A C atom (in CF; bonded to F, and to 3 Co of the surface) of reacted CF2 (split into CF (on Co) and F (on Co)) on Co(0001) (clean surface) (coverage 1.19 per nm²) was studied in RPBE ΔSCF on r2SCAN+rVV10 geometries (remark: not checked against measurements; other products may be lower), where its XPS chemical shift of C 1s vs. C bonded to 2 F in CF2(g) (adsorbate-free surface work function added) equals -8.16 eV.
Within HISS, an O vacancy near the interface of amorphous HfO2 on amorphous SiO2 (5.5 Å into the amorphous HfO2 from interface 1) (remark: one site in one model; the same calculation in HSE06 missed its lab check) is found to have a (+1/0) charge transition level above the VBM of amorphous HfO2 of 4.97 eV.
the aqueous cleavage of the Si-C bond of Si(OH)-CH2 at a corner of the cage Si4(CH2)6, whose other corners bear H (a cluster model of SiC) by water (3 further explicit waters, in pure water, dissociative path) was studied in r2SCAN-D4/SMD//B3LYP-D4 (remark: this method missed its lab check; no saddle was found, so a constrained structure stands in for it), where its ΔG of TS2 vs. separated reactants (Si–O formation, 25 °C) equals 94.6 kJ mol⁻¹.
A C atom (in C11H10Co2O5; bonded to H, C and Co, and to Pt of the surface) of the adsorbed product of the step CCTBA → CO* + C11H10Co2O5* (CCTBA dissociates at its Co-C bond) on Pt(111) (clean surface) (coverage 0.94 per nm²) was studied in PBEsol ΔSCF on r2SCAN+rVV10 geometries (remark: not checked against measurements; the program warned about the relaxation's electronic state; the product may have lower forms), where its core-level C 1s binding-energy shift (relative to C bonded to H, C and 2 Co in gaseous CCTBA, after adding the adsorbate-free surface's work function) equals -0.85 eV.
Within r2SCAN on r2SCAN+rVV10 geometries, a wurtzite AlN (0001) slab model (space group P63mc, 7 cation layers, no substrate) (2×2 cell, with 3 × (OH⁻ added on the positive face and H⁺ added on the negative face), doped with 1 La for Al per 33 Å² cell, dopants in the middle layers) (remark: not checked against measurements) is found to have a solution energy (taking up rock-salt LaN and giving off wurtzite AlN) of 3.840 eV per La.
tungsten carbide (WC) (P-6m2, no. 187) (WC-type structure, under a constant hydrostatic pressure of 4 GPa, in tension along [0001], other stresses relaxed, stress and strain counted from the hydrostatic state) was studied in r2SCAN, where its interatomic distance of the most elongated W-C neighbor pair at 0% strain in tension equals 2.192 Å, its interatomic distance of the most elongated W-C neighbor pair at 1% strain in tension equals 2.199 Å, its interatomic distance of the most elongated W-C neighbor pair at 2.5% strain in tension equals 2.210 Å, its interatomic distance of the most elongated W-C neighbor pair at 5% strain in tension equals 2.228 Å, its interatomic distance of the most elongated W-C neighbor pair at 7.5% strain in tension equals 2.247 Å and its interatomic distance of the most elongated W-C neighbor pair at 10% strain in tension equals 2.267 Å.
A Mo atom (bonded to 5 Cl, and to N and 2 Ta of the surface) of intact adsorbed MoCl5 on clean (100) facet of the cubic polymorph of TaN (distorted structure) (coverage 0.65 per nm²) was studied in RPBE ΔSCF on r2SCAN+rVV10 geometries (remark: not checked against measurements; the thin slab distorts; the surface is metastable, as it has a lower form; may be in another magnetic state; the slab is probably too thin, so it may be 0.4 eV off; less sure for a transition metal in a compound), where its Mo 3d5/2 core-level shift vs. Mo bonded to 6 C in gaseous molybdenum hexacarbonyl (adsorbate-free surface work function added) equals -3.24 eV.
Within ωB97M-V/SMD//B3LYP-D4, the aqueous cleavage of the Si-Si bond of SiH2F-SiH3 (a cluster model of silicon) by water (helped by H3PO4) (3 further explicit waters, etchant at 1 mol/L, associative path) (remark: this method missed its lab check; the vibrations don't confirm a saddle) is found to have an electronic energy of the second transition state (Si–Si bond breaking) with respect to the isolated reactants of 53.9 kJ mol⁻¹.
an isolated molybdenum adatom on the (111) surface of gold subjected to 3% tensile biaxial strain was studied in r2SCAN+rVV10 (remark: functionals disagree on its spin), where its closest Au separation at the diffusion saddle point (lowest-barrier hop) equals 2.64 Å, its perpendicular height at the transition state for the most favourable hop, referenced to the clean surface's highest atom equals 1.87 Å, its Bader charge at the saddle point for the most favorable hop equals 0.72 e and its abs(μ_spin) on the adatom (Hirshfeld, easiest-hop saddle) equals 4.04 μ_B.
Within LAK with a full core hole on r2SCAN geometries, a random O atom in amorphous In-Ga-O with In:Ga = 3:1 (defect-free) (remark: such values missed their lab check; a learned potential made the glass) is found to have a 11-site average of the K-shell photoabsorption threshold Eth of O in 3-fold In coordination (0.25 Mb crossing, 1 eV smearing, calibrated to the experimental ZnO peak position) of 531.36 eV, an average O K-edge XAS onset for the 16 atoms with 3 In and 1 Ga nearest neighbors (σ_abs = 0.25 Mb, 1 eV broadening, calibrated against the measured peak of ZnO) of 532.08 eV, a 11-site average of the K-shell photoabsorption threshold Eth of O in 4-fold In coordination (0.25 Mb crossing, 1 eV smearing, calibrated to the experimental ZnO peak position) of 531.59 eV, an average O K-edge XAS onset for the 8 atoms with 1 In and 2 Ga nearest neighbors (σ_abs = 0.25 Mb, 1 eV broadening, calibrated against the measured peak of ZnO) of 532.27 eV, a center of gravity of the O K-edge absorption from 528 to 548 eV (mean of 64 sites, 1 eV broadening, energy scale calibrated to the measured ZnO peak) of 538.36 eV and a centroid energy Ec of the O K-edge X-ray absorption spectrum (integration window 528–548 eV, 1 eV broadening, measured ZnO peak as energy calibrant, smallest value for 64 sites) of 537.87 eV.
Within rev-vdW-DF2//r2SCAN+rVV10, CF3 adsorbed on the amorphous Al2O3 surface carrying 7.2 OH per square nanometre (coverage 0.90 per nm², reacted: split into COF2 (with O from the surface, unbound) and F (on Al), 1 C-F bond opened) (remark: not checked against measurements; electrons probably enter the slab's conduction band, so it's sensitive to the cell and method; one small patch, and a learned potential made the glass; the surface is metastable, as it has a lower form; other products may be lower) is found to have a reactive adsorption energy E_ads vs. gas-phase adsorbate (more negative = stronger binding) of -0.68 eV.
Within ωB97M-V//r2SCAN+rVV10, the reaction Cr(CO)6 → Cr(CO)5* + CO (neutral ligand's displacement) on low-cristobalite SiO2(101) with 4.9 single silanol groups per square nanometre (1.63 nm² cell) (remark: not checked against measurements) is found to have an E_ads before reaction (negative = bound) of -0.55 eV, an energy change on going from the separated reactants to the separated products of 0.50 eV, an energy of reaction from isolated reactants to isolated products, at the best site identified of 0.46 eV, a pre-desorption reaction energy, from separated reactants to adsorbed products of 0.33 eV and an E_des of the gaseous product of 0.17 eV.
Within HSE06 on r2SCAN geometries, boron arsenide (BAs) (F-43m, no. 216) (in shear on (001) along [100], other stresses relaxed) (remark: the same calculation in r2SCAN missed its lab check; a rough estimate, from a coarse k-mesh) is found to have an ideal shear strength (estimated at the r2SCAN peak strain) of 40.2 GPa.
Within HSE06 ΔSCF, an N atom (bonded to 4 Si at 1.82 to 2.02 Å; 4.6 Å from the defect's centre; 5.5 Å into the amorphous Si3N4 from the interface at the N face (000-1) of GaN) at an N vacancy (charge +3; 5.1 Å into the amorphous Si3N4 from the interface at the Ga face (0001) of GaN) in a stack of Si3N4/GaN system (polar GaN orientations) (remark: atoms' shifts narrowly missed their lab check; one small model of the interface; includes a wider rearrangement of the stack; a lower structure may be missing) is found to have a N 1s core-level shift relative to the same atom in the defect-free structure of 2.02 eV.
Within r2SCAN, Si-doped AlSb (F-43m, 6.25% of Sb sites substituted, 1.1×10²¹ cm⁻³) (periodic array of neutral dopants, at the undoped r2SCAN+rVV10 lattice, no spin-orbit coupling) (remark: the same calculation in HSE06 missed its lab check) is found to have a theoretical change in Eg on adding as many holes to the undoped host in jellium of 0.034 eV, an optical effective mass of the undoped host with the same number of holes in a jellium background of 0.446 mₑ and an unscreened Drude plasma frequency of the pure host with equivalent jellium-compensated hole doping of 1.82 eV.
Ga on Sn's site in rutile SnO2 (P42/mnm) (net spin 2 μB at charge +1 and 1 μB at charge 0, in a metastable form at charge 0) was studied in DD-r2SCAN + one-dimensional multiphonon theory with HSE06 coupling (remark: from an extrapolated curve; such values missed their lab check badly, and real capture can be far faster), where its σp (direct multiphonon, 300 K, q = 0) equals 1.2e-14 cm².
Within G0W0@ωB97X-D3(BJ)//ωB97X-D3(BJ), gaseous TiCl3(Me-amd) (name: trichloro(N,N'-dimethylacetamidinato)titanium) (remark: not checked against measurements) is found to have an electron binding energy of occupied level 7, numbered downward from the highest with degenerate levels taken together of 12.5 eV, an electron binding energy of occupied level 8, numbered downward from the highest with degenerate levels taken together of 12.6 eV, an electron binding energy of occupied level 9, numbered downward from the highest with degenerate levels taken together of 12.9 eV, an electron binding energy of occupied level 10, numbered downward from the highest with degenerate levels taken together of 14.4 eV, an electron binding energy of occupied level 11, numbered downward from the highest with degenerate levels taken together of 14.9 eV and an electron binding energy of occupied level 12, numbered downward from the highest with degenerate levels taken together of 15.2 eV.
Ru(acac)2(CO)2* → Ru(acac)(CO)2* + acac* (acac = acetylacetonate) on Ru(0001) with a preadsorbed CH3 layer of 5.0 per nm² (1.59 nm² cell, acac: acetylacetonate) was studied in rev-vdW-DF2 (remark: this method missed its lab check on clean surfaces' barriers; any barrier to entering the layer is left out), where its ETS relative to the gas-phase reactant equals -0.11 eV.
the protonolysis reaction Hf(CH3O)3(NH2)(g) + NH3(g) → Hf(CH3O)2(NH2)2(g) + CH3OH(g) was studied in ωB97M-V//ωB97X-D3(BJ) (remark: this method missed its lab check on activation energies; the saddle lies below the separated products), where its 298 K activation enthalpy for the singlet channel measured from the separated-reactant asymptote equals 23.1 kJ mol⁻¹.
Within HSE06 ΔSCF on r2SCAN+rVV10 geometries, a surface Zn atom (bonded to 4 O, and to O of the adsorbate; 1.1 Å below the adsorbate-free surface's top heavy atom; one of 2 alike) beside the adsorbed product of the step OH* + EtOH → OEt* + H2O on hydroxylated (0001) surface of wurtzite ZnO with 5.6 bridging OH groups per nm² (coverage 0.92 per nm²) (remark: the slab has an unscreened polarization field; the slab's own field lowers the top's lines by roughly 0.2 eV against the substrate's; the product may have lower forms) is found to have a Zn 2p3/2 binding energy shift relative to the substrate peak of 0.50 eV.
Within DD-RSH-CAM, Bi on Te's site in Mg3CdTe4 (P-43m) (an ordered alloy) is found to have a nearest-neighbor Bi-Te distance (charge state +3) of 2.94 Å, a Bi off-site displacement, q = +3 of 1.52 Å, a nearest-neighbor Bi-Mg distance (charge state +2) of 2.95 Å, a Bi off-site displacement, q = +2 of 1.02 Å, a nearest-neighbor Bi-Mg distance (charge state +1) of 2.92 Å and a Bi off-site displacement, q = +1 of 0.18 Å.
The reaction O-InEt2* + H2O → O-InEt(OH)* + C2H6 (co-reactant's ligand exchange; following O-H* + InEt3 → O-InEt2* + C2H6; the grafted In is bonded to one O and two OH of the surface) on hydroxylated β-Ga2O3(010), with 5.8 terminal OH and 5.8 bridging OH per nm² (1.37 nm² cell) was studied in r2SCAN+rVV10 (remark: this method missed its lab check on barriers; a higher saddle may lie on the way; a lower path may exist; the saddle covers only a later part of the step; the saddle covers only part of the step), where its ΔE‡_rev (adsorbed products) equals 1.47 eV.
Ag migration by the vacancy mechanism in RuSi (Pm-3m) (on Ru's site, paired with a vacancy of Ru) was studied in RPBE on r2SCAN geometries (remark: the same calculation in r2SCAN missed its lab check; may not be converged with the cell's size; an upper bound), where its Ea for diffusion at constant cv equals 3.06 eV.
Within harmonic transition-state theory on RPBE//rev-vdW-DF2, the reaction Rh(acac)(CO)2* + O* → Rh(CH3C(O)CHC(CH2)O)(CO)2* + OH* on Rh(100) (acac: acetylacetonate) is found to have a log10 of the forward rate constant in site⁻¹ s⁻¹ at 200 °C and unit coverages of 2.6, a log10 of the forward rate constant in site⁻¹ s⁻¹ at 300 °C and unit coverages of 4.3, a log10 of the forward rate constant in site⁻¹ s⁻¹ at 400 °C and unit coverages of 5.5 and a log₁₀(k_−1/s⁻¹), reverse step, per site with θ = 1 for each reacting adsorbate, T = 300 °C of 3.6.
Within HSE06, a defect pair of zinc on the aluminum site and calcium on the aluminum site in wurtzite aluminum nitride (P63mc, no. 186) (charge -1, spin 1/2, about Cs symmetry, nucleus: N with 2 Al at 1.85 to 1.86 Å, 1 Zn at 2.03 Å and 1 Ca at 2.19 Å, with the most spin) is found to have a smallest-magnitude principal value of the ¹⁴N hyperfine tensor of -11.3 MHz, a ¹⁴N HFC principal value Aii (second largest in magnitude) of -12.0 MHz, a principal ¹⁴N hyperfine coupling constant of largest magnitude of 94.2 MHz and a core spin-polarisation contribution to the ¹⁴N Fermi contact term of -35.2 MHz.
Within r2SCAN+rVV10, free-standing 2H-WSe2 monolayer containing Al_W beside V_Se (remark: such values missed their lab check) is found to have a (0/+) charge transition level above the VBM of 0.02 eV, a (0/+) charge transition level below the CBM of 1.68 eV, a vacuum-referenced (+1/0) charge transition level of -5.32 eV, a (-/0) charge transition level above the VBM of 0.93 eV, a (-/0) charge transition level below the CBM of 0.77 eV and a vacuum-referenced (0/-1) charge transition level of -4.41 eV.
gaseous AlH (name: aluminium monohydride) was studied in binary-encounter-Bethe (BEB) theory on G0W0 levels//ωB97X-D3(BJ) (remark: not checked against measurements), where its electron-impact total ionization cross section (TICS) at 70 eV equals 4.54 Å², its electron-impact total ionization cross section (TICS) at 100 eV equals 3.96 Å², its electron-impact total ionization cross section (TICS) at 200 eV equals 2.70 Å², its electron-impact total ionization cross section (TICS) at 500 eV equals 1.41 Å² and its electron-impact total ionization cross section (TICS) at 1000 eV equals 0.817 Å².
A defect pair of titanium on the silicon site and magnesium on the silicon site in 4H-silicon carbide (P63mc, no. 186) (4H polytype, charge -1, spin 1/2, on the quasi-cubic site of Si and the quasi-cubic site of Si, about C1 symmetry, nucleus: Si with 4 C at 1.85 to 1.89 Å, 1.85 Å from the atom with the most spin, mean of 2 alike) was studied in r2SCAN on HSE06 geometries (remark: the isotropic part lacks core polarization), where its ²⁹Si isotropic hf coupling (Axx + Ayy + Azz)/3 equals 26.1 MHz and its ²⁹Si anisotropic hyperfine parameter b (with A∥ = a + 2b) equals 0.50 MHz.
Within LDA on r2SCAN+rVV10 geometries, a substrate-free ZrO2 film 6 cation layers thick, cut parallel to the (101) plane of the tetragonal P42/nmc crystal (indexed on a 3.6 × 3.6 × 5.2 Å cell, bare, doped with 1 Mg for Zr and 1 O vacancy per 45 Å² cell, dopants in the outermost cation layer) (remark: the same calculation in r2SCAN+rVV10 missed its lab check; the doped film is only metastable with the dopants in the middle; includes a rearrangement of a face with the dopants in the middle) is found to have an energy of segregation from the centre of the film (negative if favourable) of -1.067 eV per Mg.
Within r2SCAN+rVV10, SiH3(NMe2) adsorbed on diamond(111), with one H on each top C atom (coverage 1.14 per nm², intact) is found to have a net atoms-in-molecules (Bader) charge on the adsorbate of -0.01 e and a ΔE_vac on adsorption of -0.11 eV.
A defect pair of tungsten on the indium site and magnesium on the zinc site in IGZO (InGaZnO4) (P2/m, no. 10) (Ga and Zn ordered in rows, charge +1, spin 1, on the In site with 6 O at a mean 2.19 Å, about C1 symmetry, nucleus: Mg with 5 O at 1.96 to 2.21 Å, part of the defect, 3.57 Å from the atom with the most spin) was studied in HSE06 (remark: sensitive to the k-mesh; the isotropic part lacks core polarization), where its ²⁵Mg principal hyperfine coupling constant of smallest magnitude equals -0.33 MHz, its intermediate-magnitude principal value of the ²⁵Mg hyperfine tensor equals -0.35 MHz and its ²⁵Mg HFC principal component Aii (largest in magnitude) equals -0.68 MHz.
WCl6 on Si-terminated tetragonal WSi2(112) in the presence of preadsorbed chlorine (6.4 × 10¹⁴ atoms/cm²) (1.24 nm² cell) was studied in rev-vdW-DF2 (remark: this method missed its lab check on clean surfaces; the surface itself rearranges; it may split as it lands; a ligand has nearly left the adsorbed molecule; an adsorbed state may be short-lived; the layer has a lower arrangement that the search missed; may include a further rebuilding of the surface), where its change in adsorbate binding energy from the clean surface (positive = weakened, negative = strengthened) equals 1.58 eV.